Calculated properties

Sn2PdMg2 (C2/m) by r²SCAN => wavelength (dip in reflectance) 700 nm, reflectance (dip in reflectance) 54 %
GaNb2B (P63/mmc) by r²SCAN => electrons per atom (filled shells, B 2p) 2.4, band centre from the Fermi level (filled shells, B 2p) -2.88 eV
Zn3BaSb3 (R-3) by r2SCAN+rVV10 => states at Fermi level with spin-orbit coupling 0.32 per eV per atom
Zn2Cu5Rh (Pbam) by r²SCAN => nearest neighbours (Cu–Cu) 2.54 Å, nearest neighbours (Rh–Zn) 2.55 Å
CaV2P3O12 (C2) by r2SCAN+U shifted to the HSE06 gap => refractive index at long wavelengths 1.90, electronic permittivity 3.61, refractive index at 589 nm 1.50, birefringence at long wavelengths 0.050, birefringence at 589 nm 0.611, onset of direct absorption at 1 per μm 1.76 eV
AlGa2Pt2NiZr3 (Amm2) by r²SCAN => field gradient Vzz (Ni) 2.39 ×10²¹ V/m², field gradient's asymmetry (Ni) 0.62, quadrupole coupling size (Ni) 9.37 MHz, highest NQR line (Ni) 4.98 MHz, field gradient Vzz (Ga) -2.49 ×10²¹ V/m², field gradient's asymmetry (Ga) 0.09
InSr2N2 (Cmce) by r²SCAN => plasma frequency 1.60 eV, rms Fermi velocity 2.27 ×10⁵ m/s, resistivity times mean free path 49.8 ×10⁻¹⁶ Ω m², lowest plasma frequency 0.93 eV, highest plasma frequency 2.12 eV, resistivity times mean free path along best axis 32.7 ×10⁻¹⁶ Ω m²
Sr2Ga3Ge (Fmmm) by r²SCAN => energy of formation -0.65 eV per atom
ZrAlSbO6 (P42nm) by r²SCAN => electrons per atom (filled shells, Al 3p) 0.7, band centre from the valence band top (filled shells, Al 3p) -4.19 eV, electrons per atom (filled shells, Zr 4d) 1.7, band centre from the valence band top (filled shells, Zr 4d) -3.66 eV, electrons per atom (filled shells, Sb 5s) 0.7, band centre from the valence band top (filled shells, Sb 5s) -8.45 eV
C7H4EuO5P (Pna21) by r2SCAN+rVV10 => volume 11.1 Å³ per atom
AuPd6Mg2 (P42/mnm) by r²SCAN => states at the Fermi level per eV per atom of its element (Pd 4d) 0.50, states at the Fermi level per eV per atom of its element (Au 5d) 0.078
Yb3Ag2Al7 (R-3m) by r²SCAN => width of hyperbolic range 0.00 eV, mean interband ε2 from 800 to 2500 nm 47
InAgHf2 (P4/mmm) by r²SCAN => interband ε2 (0.5 eV) 49, interband ε2 (0.75 eV) 54, interband ε2 (1 eV) 45, interband ε2 (1.25 eV) 31, interband ε2 (1.5 eV) 21, interband ε2 (2 eV) 12
Ag2Rb4SbAs (Amm2) by r2SCAN+rVV10 => energy above hull 2 meV/atom, cohesive energy 2.40 eV/atom, density 4.53 g/cm³, formation energy with spin-orbit coupling -0.463 eV/atom
Ba4KSb3O12 (Im-3m) by r²SCAN => energy of formation -2.30 eV per atom
C4H7KO6 (Cc) by r2SCAN+rVV10 => elastic constant (C46) -3.7 GPa